DFT results

crystal  symmetry  theory  remark  formation enthalpy [eV atom⁻¹]  experiment
cubic Ti$_{4}$IrRh$_{3}$As$_{4}$  P$\bar{4}$3m, #215  HSE06 hybrid DFT  doubtful: it includes the strain energy of another functional's geometry  -1.1  -
orthorhombic C$_{2}$H$_{6}$IAs  Pbca, #61  DFT-LDA  doubtful: it includes the strain energy of another functional's geometry  -0.2  -
orthorhombic Co$_{5}$SnAs$_{2}$  Immm, #71  MACE-MPA-0 (machine-learned potential)  -  -0.1  -
Mo6AlSi  P4/mmm  DFT (PBEsol)  -  0.0  -
rhombohedral Eu$_{3}$SnZnTe$_{5}$  R3m, #160  PET-OMat-S (machine-learned potential)  -  -1.1  -
trigonal Cd₂EuSb₂  P-3m1, #164  HSE06 hybrid DFT  doubtful: it includes the strain energy of another functional's geometry  -0.6  -
cubic Ag$_{2}$CaGe  Fm$\bar{3}$m, #225  HSE06 hybrid DFT  -  -0.2  -
orthorhombic Fe$_{5}$Al$_{2}$Si  Fmmm, #69  AM05  doubtful: it includes the strain energy of another functional's geometry  -0.4  -
Heusler FeCo$_{2}$In  Fm$\bar{3}$m, #225  BEEF-vdW  -  0.1  -
monoclinic MgTaO$_{2}$  C2/m, #12  vdW-DF-C09  -  -2.3  -
1T-NbTe$_{2}$  -  optB88-vdW  doubtful: it includes the strain energy of another functional's geometry  -0.4  -
trigonal Hf$_{3}$PtTe$_{8}$  P$\bar{3}$m1, #164  r2SCAN+D3(BJ)  -  -0.8  -
trigonal Cs$_{2}$LiVI$_{6}$  P$\bar{3}$m1, #164  WC  -  -1.5  -
tetragonal Sc$_{3}$PtAu$_{2}$  P4/mmm, #123  HSE06 hybrid DFT  -  -1.0  -
orthorhombic KU$_{2}$Se$_{6}$  Immm, #71  DFT-LDA  doubtful: it includes the strain energy of another functional's geometry  -1.0  -
hexagonal Mo$_{2}$CrN  P6$_{3}$/mmc, #194  r2SCAN meta-GGA  -  0.1  -
cubic Cs₂CeCl₆ (cesium hexachlorocerate(IV))  No. 225  r2SCAN meta-GGA  -  -2.4  Cs2CeCl6 (phase not stated): formation enthalpy = -1974.1 kJ/mol (298 K)
monoclinic Co$_{2}$RuPd  P2$_{1}$/m, #11  r2SCAN meta-GGA  doubtful  0.2  -
orthorhombic Hf$_{3}$PO  Cmcm, #63  HSE06 hybrid DFT  -  -1.6  -
CuGaCl4  P-1  SevenNet-0+D3(BJ) (machine-learned potential)  -  -1.0  -
CaCd2S3  C2/m  DFT (PBEsol)  -  -1.1  -
Co4Ni3Ga  I4/mmm  DFT (PBEsol)  -  -0.1  -
orthorhombic Zn$_{3}$MnO$_{4}$  Pmmm, #47  r2SCAN meta-GGA  -  -1.6  -
hexagonal Cu$_{2}$Ag  P6$_{3}$/mmc, #194  PET-OMat-S (machine-learned potential)  -  0.2  -
cubic SiH$_{4}$  I$\bar{4}$3m, #217  optB88-vdW  -  -0.1  -
Cu4PbGeS4Se2  Cm  DFT (PBEsol)  -  -0.3  -
trigonal Ta$_{3}$Zr$_{2}$CN$_{4}$  P3m1, #156  HSE06 hybrid DFT  -  -1.1  -
rhombohedral NbSb$_{6}$O$_{12}$  R$\bar{3}$, #148  SevenNet-l3i5 (machine-learned potential)  -  -1.5  -
cubic Li$_{9}$NTe$_{3}$  Pm$\bar{3}$m, #221  LAK  -  -0.9  -
tetragonal Pb$_{4}$GeSTe$_{4}$  I4mm, #107  HSE06 hybrid DFT  doubtful: it includes the strain energy of another functional's geometry  -0.3  -
Sr2ZrSnO6  P4/mmm  MACE-MPA-0 (machine-learned potential)  -  -2.8  -
TaMo3S8  Imm2  vdW-DF2  doubtful: it includes the strain energy of another functional's geometry  -1.0  -